At the HSE06@PBE level, silver lithium beryllium sulfide (AgLiBeS₂) (space group I-4m2, No. 119) shows a computed smallest direct gap of 3.366 eV.